Computed values

## SrFe₂O₆ (space group P3̄1m)
r2SCAN+U results
magnetic moment per atom: 0.0 μB/atom

## Ti₂SiC MAX phase, N in an interstitial position
r²SCAN results
remark: sensitive to the k-mesh
binding energy of a single interstitial N atom: 1.25 eV